Simulation summary

Compound & Space group & Functional & Average spin moment per Mn atom including induced moments [μ_B] \\
\hline
ZnMnTe2 & R3m, #160 & DFT-r2SCAN & 4.87 \\